We ran EAM (force field) on CoNi2Cu (space group R3m) (+2.4% uniaxial strain along [11-20]) and found that its V/N is 11.3 Å³ per atom. We ran MACE-MPA-0 (machine-learned potential) on Zn2GaAl3O8 (space group Cm) (-4.5% biaxial strain in the (010) plane) and found that its V/N is 10.0 Å³ per atom.